Relaxed structures from a DFT study of these cases:
- tricarbonyl(trimethylenemethane)ruthenium adsorbed on a full inhibitor layer of (dimethylamino)trimethylsilane (bound by SiMe3(NMe2) → SiC5H14N* + ½ H2; 1.9 per nm²) on bare Ir(111)
- the reaction Ru(tmm)(CO)3 → C7H5O3Ru* + H* (by C-H scission; Ru(tmm)(CO)3 = tricarbonyl(trimethylenemethane)ruthenium) at a full inhibitor layer of (dimethylamino)trimethylsilane (bound by SiMe3(NMe2) → SiC5H14N* + ½ H2; 1.9 per nm²) on bare Ir(111)
- the reaction Ru(tmm)(CO)3 → Ru(tmm)(CO)2* + CO* (Ru(tmm)(CO)3 = tricarbonyl(trimethylenemethane)ruthenium) at a full inhibitor layer of (dimethylamino)trimethylsilane (bound by SiMe3(NMe2) → SiC5H14N* + ½ H2; 1.9 per nm²) on bare Ir(111)
- tricarbonyl(trimethylenemethane)ruthenium adsorbed on a full inhibitor layer of (dimethylamino)trimethylsilane (bound by SiMe3(NMe2) → SiC5H14N* + ½ H2; 1.9 per nm²), less one molecule per cell, on bare Ir(111)
- the reaction Ru(tmm)(CO)3 → C7H5O3Ru* + H* (by C-H scission; Ru(tmm)(CO)3 = tricarbonyl(trimethylenemethane)ruthenium) at a full inhibitor layer of (dimethylamino)trimethylsilane (bound by SiMe3(NMe2) → SiC5H14N* + ½ H2; 1.9 per nm²), less one molecule per cell, on bare Ir(111)

They can include metastable forms and reference structures, such as a clean host or a free molecule. Learned potentials proposed many of the starting structures, and made any amorphous part.

A slab (C22H48Ir100N3O3RuSi3), relaxed in r2SCAN+rVV10 with the first 50 atoms held:
180
Lattice="13.5546 0 0 -6.7773 11.7386 0 0 0 27.5" pbc="T T F"
Ir 0 1.565 6
Ir 2.711 1.565 6
Ir 5.422 1.565 6
Ir 8.133 1.565 6
Ir 10.844 1.565 6
Ir -1.355 3.913 6
Ir 1.356 3.913 6
Ir 4.066 3.913 6
Ir 6.777 3.913 6
Ir 9.488 3.913 6
Ir -2.711 6.261 6
Ir 0 6.261 6
Ir 2.711 6.261 6
Ir 5.422 6.261 6
Ir 8.133 6.261 6
Ir -4.066 8.608 6
Ir -1.355 8.608 6
Ir 1.356 8.608 6
Ir 4.066 8.608 6
Ir 6.777 8.608 6
Ir -5.422 10.956 6
Ir -2.711 10.956 6
Ir 0 10.956 6
Ir 2.711 10.956 6
Ir 5.422 10.956 6
Ir 1.355 0.783 8.213
Ir 4.066 0.783 8.213
Ir 6.777 0.783 8.213
Ir 9.488 0.783 8.213
Ir 12.199 0.783 8.213
Ir 0 3.13 8.213
Ir 2.711 3.13 8.213
Ir 5.422 3.13 8.213
Ir 8.133 3.13 8.213
Ir 10.844 3.13 8.213
Ir -1.356 5.478 8.213
Ir 1.355 5.478 8.213
Ir 4.066 5.478 8.213
Ir 6.777 5.478 8.213
Ir 9.488 5.478 8.213
Ir -2.711 7.826 8.213
Ir 0 7.826 8.213
Ir 2.711 7.826 8.213
Ir 5.422 7.826 8.213
Ir 8.133 7.826 8.213
Ir -4.066 10.174 8.213
Ir -1.355 10.174 8.213
Ir 1.355 10.174 8.213
Ir 4.066 10.174 8.213
Ir 6.777 10.174 8.213
Ir 5.432 0.003 10.4
Ir 8.132 0.011 10.402
Ir 10.839 0.01 10.398
Ir 1.358 2.341 10.363
Ir 4.091 2.333 10.399
Ir 6.789 2.332 10.42
Ir 9.506 2.341 10.407
Ir 12.186 2.351 10.421
Ir -2.695 4.685 10.389
Ir -0.018 4.686 10.391
Ir 2.719 4.697 10.373
Ir 5.434 4.702 10.403
Ir 8.129 4.681 10.379
Ir -1.363 7.046 10.37
Ir 6.758 7.038 10.419
Ir -4.074 7.06 10.412
Ir 1.357 7.053 10.363
Ir 4.074 7.052 10.417
Ir -2.72 9.392 10.39
Ir 0.002 9.415 10.402
Ir 2.716 9.399 10.403
Ir 5.419 9.386 10.401
Ir 8.132 9.384 10.427
Ir -6.773 11.731 10.388
Ir -4.061 11.73 10.38
Ir 0.025 1.598 12.52
Ir 2.694 1.582 12.518
Ir 1.36 3.908 12.53
Ir 4.04 3.914 12.528
Ir 2.675 6.244 12.534
Ir -2.723 6.263 12.538
Ir -0.001 6.277 12.529
Ir -1.364 8.579 12.531
Ir 1.341 8.572 12.528
Ir -2.719 10.941 12.524
Ir 5.423 10.938 12.528
Ir 2.724 10.963 12.543
Ir 6.746 3.949 12.552
Ir 9.472 3.944 12.591
Ir 8.125 6.255 12.553
Ir 6.768 8.597 12.568
Ir -5.412 10.976 12.626
Ir 10.911 1.528 12.71
Ir -1.336 3.934 12.692
Ir 5.385 6.244 12.722
Ir -4.073 8.607 12.72
Ir 4.052 8.629 12.681
Ir 5.369 1.57 12.803
Ir 8.125 1.57 12.77
Ir 0.032 10.922 12.755
C 8.906 2.817 14.121
C 4.844 1.456 14.709
C 0.204 10.487 14.677
C -5.22 11.439 14.66
C 11.33 1.127 14.765
H 2.085 5.972 14.815
C 3.839 8.857 14.776
H 11.993 0.25 14.855
H 2.33 0.447 14.852
H 3.768 4.45 14.933
H 0.019 5.706 14.944
H -2.155 5.971 14.883
H -1.809 8.541 14.9
H 0.614 0.157 14.962
Ru 6.712 0.727 14.998
N -1.291 4.074 14.967
H 0.838 4.133 15.031
N 5.195 6.048 14.986
H 2.81 9.174 14.996
H -2.381 10.218 15.036
H 5.47 3.967 15.091
H 9.137 6.677 15.065
N -3.914 8.745 15.066
H 4.487 9.661 15.117
H 10.373 0.811 15.183
H 7.152 5.308 15.207
H 7.016 7.064 15.194
H 6.356 8.953 15.162
O 9.049 2.963 15.299
H 10.24 4.674 15.262
O 3.924 1.748 15.405
C -0.023 4.703 15.382
C 4.726 4.702 15.395
C -2.309 5.034 15.433
C -2.543 9.195 15.388
O 0.422 9.531 15.351
C 6.553 6.157 15.551
H 1.069 2.052 15.744
Si 4.01 7.274 15.71
Si 12.098 2.452 15.828
C 2.355 6.446 15.765
C -4.125 7.45 15.773
Si -5.039 9.997 15.759
H 1.598 7.211 15.959
C 6.831 9.322 16.072
H -3.204 7.151 16.264
H 6.228 10.16 16.437
C 0.257 2.029 16.468
H 4.613 4.651 16.487
H 0.017 4.805 16.474
H -2.168 5.235 16.503
H 2.306 5.685 16.548
H 8.664 7.533 16.546
H -2.367 9.16 16.468
C 8.226 0.375 16.612
H 9.041 1.079 16.554
H 6.523 6.147 16.649
C 6.658 2.196 16.715
H 7.445 2.932 16.657
H 1.692 11.065 16.736
H 6.812 8.55 16.835
H 0.225 1.027 16.905
H 5.654 2.544 16.916
C -0.899 11.695 16.934
H 4.883 0.339 17.109
C 6.968 0.855 17.072
H -0.732 10.637 17.073
H 0.509 2.717 17.279
H 10.147 3.083 17.324
C 11.168 2.727 17.436
C 4.385 7.471 17.546
C -4.403 10.442 17.47
H -3.543 11.107 17.46
H 5.25 8.066 17.825
H 11.134 1.765 17.959
H 4.459 6.498 18.039
H 3.502 7.965 17.965
H -5.209 10.959 17.999
H -1.84 3.417 18.085
H -4.145 9.559 18.063

A slab (C17H34Ir100N2O3RuSi2), relaxed in r2SCAN+rVV10 with the first 50 atoms held:
159
Lattice="13.5546 0 0 -6.7773 11.7386 0 0 0 25" pbc="T T F"
Ir 0 1.565 6
Ir 2.711 1.565 6
Ir 5.422 1.565 6
Ir 8.133 1.565 6
Ir 10.844 1.565 6
Ir -1.355 3.913 6
Ir 1.356 3.913 6
Ir 4.066 3.913 6
Ir 6.777 3.913 6
Ir 9.488 3.913 6
Ir -2.711 6.261 6
Ir 0 6.261 6
Ir 2.711 6.261 6
Ir 5.422 6.261 6
Ir 8.133 6.261 6
Ir -4.066 8.608 6
Ir -1.355 8.608 6
Ir 1.356 8.608 6
Ir 4.066 8.608 6
Ir 6.777 8.608 6
Ir -5.422 10.956 6
Ir -2.711 10.956 6
Ir 0 10.956 6
Ir 2.711 10.956 6
Ir 5.422 10.956 6
Ir 1.355 0.783 8.213
Ir 4.066 0.783 8.213
Ir 6.777 0.783 8.213
Ir 9.488 0.783 8.213
Ir 12.199 0.783 8.213
Ir 0 3.13 8.213
Ir 2.711 3.13 8.213
Ir 5.422 3.13 8.213
Ir 8.133 3.13 8.213
Ir 10.844 3.13 8.213
Ir -1.356 5.478 8.213
Ir 1.355 5.478 8.213
Ir 4.066 5.478 8.213
Ir 6.777 5.478 8.213
Ir 9.488 5.478 8.213
Ir -2.711 7.826 8.213
Ir 0 7.826 8.213
Ir 2.711 7.826 8.213
Ir 5.422 7.826 8.213
Ir 8.133 7.826 8.213
Ir -4.066 10.174 8.213
Ir -1.355 10.174 8.213
Ir 1.355 10.174 8.213
Ir 4.066 10.174 8.213
Ir 6.777 10.174 8.213
Ir 2.731 0.008 10.415
Ir 5.41 0.002 10.421
Ir 10.838 0.007 10.393
Ir 1.368 2.339 10.396
Ir 4.057 2.332 10.399
Ir 6.776 2.339 10.382
Ir 9.49 2.34 10.394
Ir 12.192 2.355 10.422
Ir -2.696 4.691 10.406
Ir -0.014 4.683 10.413
Ir 2.719 4.69 10.386
Ir 5.418 4.71 10.407
Ir 8.134 4.696 10.381
Ir 1.359 7.045 10.377
Ir 4.075 7.044 10.427
Ir 6.765 7.039 10.397
Ir -4.061 7.072 10.415
Ir -1.351 7.051 10.392
Ir -5.42 9.391 10.385
Ir -2.689 9.395 10.404
Ir -0.003 9.402 10.421
Ir 2.716 9.385 10.4
Ir 5.411 9.384 10.392
Ir -6.771 11.736 10.374
Ir 1.349 11.728 10.389
Ir -0.008 1.548 12.538
Ir 8.136 1.595 12.54
Ir 1.359 3.938 12.546
Ir 6.784 3.902 12.55
Ir 9.479 3.914 12.55
Ir -2.72 6.249 12.544
Ir 8.138 6.239 12.543
Ir 0.018 6.255 12.548
Ir 1.367 8.574 12.544
Ir 6.773 8.617 12.54
Ir -5.49 10.979 12.53
Ir 2.719 10.955 12.531
Ir 5.429 10.957 12.535
Ir 5.441 1.616 12.583
Ir 4.069 3.909 12.553
Ir 2.698 6.248 12.556
Ir -4.072 8.568 12.609
Ir 10.838 1.544 12.673
Ir -1.361 3.918 12.72
Ir 5.432 6.251 12.715
Ir -1.323 8.578 12.683
Ir 4.07 8.624 12.669
Ir -2.771 10.901 12.652
Ir 0.063 10.935 12.659
Ir 2.694 1.585 12.845
H -4.009 8.935 14.424
C -3.527 10.017 14.457
C 2.636 1.695 14.653
C 0.402 11.091 14.674
Ru 5.442 0.164 14.758
C 10.851 1.272 14.769
C -1.442 8.716 14.804
C 4.102 8.864 14.768
H 9.075 4.39 14.897
H 2.354 5.731 14.908
H -4.302 10.614 14.942
N -1.306 3.908 14.974
H 0.812 3.901 14.965
N 5.527 6.241 14.969
H 7.648 6.253 14.951
H 4.953 9.5 15.045
H 11.705 0.643 15.05
H 9.954 0.726 15.086
H 6.288 4.272 15.14
H -0.578 5.884 15.142
H -1.962 7.808 15.129
H 3.201 9.399 15.088
H 0.063 2.308 15.188
H 4.52 4.378 15.164
H -2.347 5.736 15.151
H 6.905 7.849 15.164
C -2.285 9.868 15.242
H -0.452 8.727 15.262
C -0.014 3.365 15.449
C 6.823 6.792 15.434
O 1.305 10.786 15.389
C 5.439 4.861 15.504
C -1.419 5.282 15.504
Si 10.92 2.855 15.699
Si 4.194 7.281 15.697
O 2.554 1.79 15.807
C 9.341 3.835 15.805
C 2.621 6.288 15.814
H 8.518 3.143 16.009
H 1.798 6.98 16.017
C 5.942 1.337 16.107
C -2.095 10.625 16.411
H 0.08 3.484 16.533
H 6.917 6.675 16.519
H 9.394 4.551 16.631
H 5.467 4.872 16.6
H -1.405 5.273 16.602
H 2.682 5.572 16.639
O 6.282 2.053 16.949
H -2.944 11.13 16.86
H -1.287 10.361 17.085
C 11.397 2.496 17.48
C 4.676 7.646 17.476
H 12.246 1.816 17.567
H 5.516 8.337 17.559
H 10.537 2.005 17.945
H 3.814 8.127 17.948
H -1.945 3.392 18.068
H 4.904 6.752 18.061

A slab (C17H34Ir100N2O3RuSi2), relaxed in r2SCAN+rVV10 with the first 50 atoms held:
159
Lattice="13.5546 0 0 -6.7773 11.7386 0 0 0 25" pbc="T T F"
Ir 0 1.565 6
Ir 2.711 1.565 6
Ir 5.422 1.565 6
Ir 8.133 1.565 6
Ir 10.844 1.565 6
Ir -1.355 3.913 6
Ir 1.356 3.913 6
Ir 4.066 3.913 6
Ir 6.777 3.913 6
Ir 9.488 3.913 6
Ir -2.711 6.261 6
Ir 0 6.261 6
Ir 2.711 6.261 6
Ir 5.422 6.261 6
Ir 8.133 6.261 6
Ir -4.066 8.608 6
Ir -1.355 8.608 6
Ir 1.356 8.608 6
Ir 4.066 8.608 6
Ir 6.777 8.608 6
Ir -5.422 10.956 6
Ir -2.711 10.956 6
Ir 0 10.956 6
Ir 2.711 10.956 6
Ir 5.422 10.956 6
Ir 1.355 0.783 8.213
Ir 4.066 0.783 8.213
Ir 6.777 0.783 8.213
Ir 9.488 0.783 8.213
Ir 12.199 0.783 8.213
Ir 0 3.13 8.213
Ir 2.711 3.13 8.213
Ir 5.422 3.13 8.213
Ir 8.133 3.13 8.213
Ir 10.844 3.13 8.213
Ir -1.356 5.478 8.213
Ir 1.355 5.478 8.213
Ir 4.066 5.478 8.213
Ir 6.777 5.478 8.213
Ir 9.488 5.478 8.213
Ir -2.711 7.826 8.213
Ir 0 7.826 8.213
Ir 2.711 7.826 8.213
Ir 5.422 7.826 8.213
Ir 8.133 7.826 8.213
Ir -4.066 10.174 8.213
Ir -1.355 10.174 8.213
Ir 1.355 10.174 8.213
Ir 4.066 10.174 8.213
Ir 6.777 10.174 8.213
Ir 10.843 0.006 10.397
Ir 1.353 2.347 10.377
Ir 4.068 2.348 10.377
Ir 6.78 2.347 10.379
Ir 9.499 2.344 10.399
Ir 12.188 2.352 10.424
Ir -2.697 4.689 10.416
Ir -0.017 4.689 10.412
Ir 2.715 4.703 10.384
Ir 5.422 4.718 10.412
Ir 8.137 4.696 10.385
Ir 1.356 7.046 10.382
Ir 4.075 7.05 10.434
Ir 6.767 7.042 10.404
Ir -4.059 7.051 10.398
Ir -1.358 7.052 10.397
Ir -5.41 9.382 10.409
Ir -2.71 9.397 10.441
Ir -0.014 9.385 10.411
Ir 2.72 9.385 10.404
Ir 5.413 9.384 10.4
Ir -4.06 11.731 10.395
Ir -1.361 11.73 10.396
Ir 1.354 11.733 10.38
Ir 6.778 11.735 10.378
Ir 0.025 1.551 12.541
Ir 2.709 1.587 12.548
Ir 1.37 3.916 12.545
Ir 8.141 6.239 12.548
Ir -2.716 6.252 12.549
Ir 6.777 8.619 12.545
Ir -5.444 10.973 12.546
Ir 2.683 10.959 12.542
Ir 5.444 10.961 12.541
Ir 5.43 1.593 12.554
Ir 8.113 1.565 12.556
Ir 4.055 3.899 12.553
Ir 6.791 3.901 12.55
Ir 9.479 3.911 12.554
Ir 2.694 6.249 12.558
Ir 0.015 6.264 12.555
Ir -4.091 8.595 12.65
Ir 1.352 8.599 12.556
Ir -2.708 11.02 12.63
Ir 0.021 10.975 12.551
Ir 10.833 1.533 12.671
Ir -1.345 3.905 12.72
Ir 5.428 6.249 12.713
Ir -1.333 8.6 12.662
Ir 4.062 8.633 12.677
C 10.865 1.234 14.764
C -1.479 8.818 14.834
C -3.984 8.852 14.813
C 4.083 8.873 14.776
C -2.706 11.023 14.767
H 0.905 3.772 14.948
H 9.255 4.493 14.924
H 2.344 5.743 14.937
H 11.696 0.573 15.037
N -1.216 3.825 14.966
N 5.516 6.242 14.979
H 7.633 6.238 14.953
C -2.721 9.582 15.017
H 9.946 0.723 15.079
H 0.136 2.185 15.119
H -0.425 5.773 15.142
H -3.994 7.783 15.121
H -1.517 7.754 15.14
H -4.87 9.403 15.117
H 3.166 9.387 15.093
H 4.916 9.528 15.059
H -3.598 11.532 15.13
H -1.804 11.512 15.132
H 6.259 4.269 15.152
H 4.494 4.39 15.165
H -2.198 5.674 15.222
H 6.899 7.839 15.17
H -0.581 9.33 15.172
C 0.069 3.236 15.416
C 6.815 6.784 15.442
C 5.413 4.864 15.513
C -1.269 5.189 15.527
Si 10.981 2.814 15.696
Si 4.191 7.291 15.709
H 8.562 3.133 15.795
C 9.414 3.819 15.775
C 2.613 6.307 15.838
H 1.793 7.005 16.034
H 0.162 3.321 16.504
H 6.916 6.668 16.527
H 5.433 4.879 16.611
H -1.209 5.154 16.622
H 9.395 4.419 16.689
H 2.669 5.602 16.673
Ru -2.805 8.538 16.916
C 11.446 2.457 17.479
C 4.69 7.665 17.482
H 12.279 1.758 17.576
H 5.533 8.354 17.554
C -3.046 6.812 17.809
C -3.993 9.66 17.798
H 10.574 1.99 17.948
H 3.835 8.149 17.963
C -1.457 9.219 17.99
H -1.883 3.354 18.061
H 4.923 6.774 18.07
O -4.743 10.329 18.358
O -3.236 5.964 18.562
O -0.612 9.638 18.647

A slab (C17H34Ir100N2O3RuSi2), relaxed in r2SCAN+rVV10 with the first 50 atoms held:
159
Lattice="13.5546 0 0 -6.7773 11.7386 0 0 0 25" pbc="T T F"
Ir 0 1.565 6
Ir 2.711 1.565 6
Ir 5.422 1.565 6
Ir 8.133 1.565 6
Ir 10.844 1.565 6
Ir -1.355 3.913 6
Ir 1.356 3.913 6
Ir 4.066 3.913 6
Ir 6.777 3.913 6
Ir 9.488 3.913 6
Ir -2.711 6.261 6
Ir 0 6.261 6
Ir 2.711 6.261 6
Ir 5.422 6.261 6
Ir 8.133 6.261 6
Ir -4.066 8.608 6
Ir -1.355 8.608 6
Ir 1.356 8.608 6
Ir 4.066 8.608 6
Ir 6.777 8.608 6
Ir -5.422 10.956 6
Ir -2.711 10.956 6
Ir 0 10.956 6
Ir 2.711 10.956 6
Ir 5.422 10.956 6
Ir 1.355 0.783 8.213
Ir 4.066 0.783 8.213
Ir 6.777 0.783 8.213
Ir 9.488 0.783 8.213
Ir 12.199 0.783 8.213
Ir 0 3.13 8.213
Ir 2.711 3.13 8.213
Ir 5.422 3.13 8.213
Ir 8.133 3.13 8.213
Ir 10.844 3.13 8.213
Ir -1.356 5.478 8.213
Ir 1.355 5.478 8.213
Ir 4.066 5.478 8.213
Ir 6.777 5.478 8.213
Ir 9.488 5.478 8.213
Ir -2.711 7.826 8.213
Ir 0 7.826 8.213
Ir 2.711 7.826 8.213
Ir 5.422 7.826 8.213
Ir 8.133 7.826 8.213
Ir -4.066 10.174 8.213
Ir -1.355 10.174 8.213
Ir 1.355 10.174 8.213
Ir 4.066 10.174 8.213
Ir 6.777 10.174 8.213
Ir 10.843 0.007 10.399
Ir 13.553 0 10.378
Ir 1.352 2.345 10.379
Ir 4.069 2.345 10.38
Ir 6.78 2.344 10.378
Ir 9.498 2.342 10.399
Ir 12.19 2.354 10.432
Ir -2.7 4.686 10.407
Ir -0.018 4.686 10.409
Ir 2.715 4.701 10.381
Ir 5.42 4.717 10.412
Ir 8.135 4.694 10.384
Ir -4.061 7.044 10.38
Ir 1.359 7.047 10.38
Ir 4.075 7.05 10.433
Ir 6.761 7.039 10.405
Ir -1.353 7.055 10.4
Ir -5.422 9.389 10.384
Ir -2.699 9.396 10.418
Ir -0.008 9.399 10.422
Ir 2.718 9.388 10.399
Ir 5.412 9.385 10.398
Ir -4.05 11.729 10.41
Ir -1.354 11.724 10.422
Ir 1.349 11.729 10.4
Ir 0.027 1.552 12.547
Ir 1.369 3.91 12.547
Ir 6.788 3.903 12.55
Ir 0.017 6.258 12.549
Ir 8.148 6.252 12.547
Ir 1.373 8.585 12.545
Ir 6.798 8.622 12.549
Ir 2.705 10.955 12.537
Ir 5.446 10.963 12.541
Ir 2.71 1.581 12.557
Ir 5.42 1.61 12.551
Ir 8.122 1.584 12.551
Ir 4.052 3.899 12.555
Ir 9.479 3.915 12.553
Ir 2.693 6.247 12.558
Ir -2.731 6.264 12.55
Ir -4.1 8.587 12.555
Ir -1.354 8.569 12.634
Ir -5.437 10.953 12.56
Ir -2.742 10.977 12.639
Ir 10.838 1.541 12.677
Ir -1.348 3.917 12.721
Ir 5.429 6.252 12.712
Ir 4.066 8.633 12.673
Ir 0.038 10.991 12.653
C 10.878 1.277 14.773
C -1.25 8.766 14.777
C 4.094 8.884 14.771
C -2.606 10.897 14.807
C -0.087 10.98 14.786
H 9.116 4.401 14.901
H 2.274 5.841 14.928
C -1.324 10.22 14.866
H 11.724 0.637 15.05
N -1.276 3.924 14.975
H 0.845 3.95 14.966
N 5.505 6.245 14.966
H 7.628 6.218 14.963
H 4.937 9.529 15.049
H 9.973 0.748 15.096
H 6.231 4.266 15.148
H 4.465 4.401 15.147
H -2.329 5.757 15.148
H -2.149 8.184 15.064
H -0.307 8.338 15.104
H 3.187 9.411 15.097
H -3.495 10.311 15.081
H 4.171 0.174 15.193
H 6.609 0.261 15.158
H 0.133 2.344 15.192
H -0.559 5.902 15.157
H 6.918 7.827 15.185
H 0.777 10.462 15.197
C 6.81 6.77 15.443
C 0.028 3.4 15.451
C 5.387 4.868 15.501
C -1.404 5.301 15.509
Si 10.958 2.864 15.703
Si 4.193 7.303 15.709
C 9.366 3.822 15.799
C 2.603 6.34 15.847
H 8.548 3.11 15.951
H 1.813 7.043 16.134
H 0.115 3.529 16.535
H 6.899 6.641 16.525
H 9.383 4.516 16.643
H 5.399 4.885 16.599
H -1.403 5.291 16.607
H 2.679 5.584 16.633
Ru -2.337 9.319 16.905
C -3.629 7.928 17.065
O 9.333 6.983 17.369
C 11.442 2.511 17.482
C 4.694 7.674 17.479
H 12.295 1.837 17.571
H 5.551 8.345 17.55
C -0.617 9.4 17.67
H 10.587 2.017 17.955
H 3.845 8.174 17.955
H -1.906 3.411 18.065
H 4.909 6.78 18.07
O 0.413 9.277 18.176
C -3.009 10.138 18.406
O -3.427 10.675 19.333

A slab (C10H28Ir100N2Si2), relaxed in r2SCAN+rVV10 with the first 50 atoms held:
142
Lattice="13.5546 0 0 -6.7773 11.7386 0 0 0 25" pbc="T T F"
Ir 0 1.565 6
Ir 2.711 1.565 6
Ir 5.422 1.565 6
Ir 8.133 1.565 6
Ir 10.844 1.565 6
Ir -1.355 3.913 6
Ir 1.356 3.913 6
Ir 4.066 3.913 6
Ir 6.777 3.913 6
Ir 9.488 3.913 6
Ir -2.711 6.261 6
Ir 0 6.261 6
Ir 2.711 6.261 6
Ir 5.422 6.261 6
Ir 8.133 6.261 6
Ir -4.066 8.608 6
Ir -1.355 8.608 6
Ir 1.356 8.608 6
Ir 4.066 8.608 6
Ir 6.777 8.608 6
Ir -5.422 10.956 6
Ir -2.711 10.956 6
Ir 0 10.956 6
Ir 2.711 10.956 6
Ir 5.422 10.956 6
Ir 1.355 0.783 8.213
Ir 4.066 0.783 8.213
Ir 6.777 0.783 8.213
Ir 9.488 0.783 8.213
Ir 12.199 0.783 8.213
Ir 0 3.13 8.213
Ir 2.711 3.13 8.213
Ir 5.422 3.13 8.213
Ir 8.133 3.13 8.213
Ir 10.844 3.13 8.213
Ir -1.356 5.478 8.213
Ir 1.355 5.478 8.213
Ir 4.066 5.478 8.213
Ir 6.777 5.478 8.213
Ir 9.488 5.478 8.213
Ir -2.711 7.826 8.213
Ir 0 7.826 8.213
Ir 2.711 7.826 8.213
Ir 5.422 7.826 8.213
Ir 8.133 7.826 8.213
Ir -4.066 10.174 8.213
Ir -1.355 10.174 8.213
Ir 1.355 10.174 8.213
Ir 4.066 10.174 8.213
Ir 6.777 10.174 8.213
Ir 2.711 0 10.382
Ir 5.421 -0.001 10.387
Ir 10.845 0.006 10.405
Ir 13.55 0 10.383
Ir 1.351 2.348 10.383
Ir 6.781 2.35 10.385
Ir 9.5 2.344 10.406
Ir 4.067 2.351 10.384
Ir 12.19 2.353 10.436
Ir -2.699 4.685 10.417
Ir -0.016 4.686 10.416
Ir 2.715 4.703 10.388
Ir 5.421 4.716 10.415
Ir 8.135 4.693 10.391
Ir -4.066 7.041 10.386
Ir -1.354 7.042 10.379
Ir 1.361 7.044 10.385
Ir 4.076 7.05 10.437
Ir 6.762 7.04 10.407
Ir -2.709 9.393 10.384
Ir 0.004 9.391 10.389
Ir 2.723 9.386 10.407
Ir 5.412 9.385 10.405
Ir 8.127 9.388 10.388
Ir 1.36 11.736 10.383
Ir 0.031 1.55 12.549
Ir 8.154 6.257 12.549
Ir 2.681 10.958 12.546
Ir 5.449 10.96 12.545
Ir 2.72 1.56 12.561
Ir 5.421 1.562 12.562
Ir 8.11 1.559 12.558
Ir 1.374 3.91 12.551
Ir 4.057 3.893 12.557
Ir 6.787 3.896 12.553
Ir 9.478 3.914 12.557
Ir 2.691 6.25 12.562
Ir -2.713 6.285 12.554
Ir 0.005 6.279 12.556
Ir -4.06 8.612 12.562
Ir -1.356 8.615 12.563
Ir 1.335 8.605 12.56
Ir 6.805 8.623 12.551
Ir -5.412 10.957 12.565
Ir -2.711 10.957 12.56
Ir -0.005 10.956 12.564
Ir 10.836 1.539 12.68
Ir -1.345 3.922 12.722
Ir 5.433 6.25 12.715
Ir 4.063 8.632 12.672
C 10.884 1.29 14.778
C 4.097 8.88 14.771
H 9.148 4.433 14.914
H 2.315 5.805 14.916
N -1.251 3.93 14.975
H 0.869 3.94 14.954
N 5.525 6.246 14.972
H 7.645 6.232 14.95
H 4.936 9.529 15.048
H 11.729 0.647 15.054
H 9.976 0.766 15.104
H 6.26 4.269 15.148
H 3.184 9.399 15.091
H 0.149 2.338 15.182
H 4.495 4.396 15.155
H -2.285 5.777 15.16
H -0.52 5.908 15.153
H 6.927 7.836 15.174
C 0.051 3.395 15.443
C 6.829 6.78 15.437
C 5.415 4.867 15.506
C -1.364 5.308 15.51
Si 10.98 2.878 15.7
Si 4.203 7.297 15.701
C 9.397 3.853 15.811
C 2.623 6.321 15.834
H 8.572 3.151 15.972
H 1.818 7.017 16.09
H 0.145 3.523 16.527
H 6.924 6.655 16.521
H 5.432 4.883 16.604
H -1.348 5.291 16.608
H 2.696 5.572 16.629
H 9.431 4.546 16.657
C 11.466 2.518 17.481
C 4.701 7.667 17.476
H 5.553 8.344 17.547
H 12.317 1.841 17.564
H 10.611 2.025 17.954
H 3.85 8.164 17.952
H -1.874 3.416 18.067
H 4.919 6.773 18.066
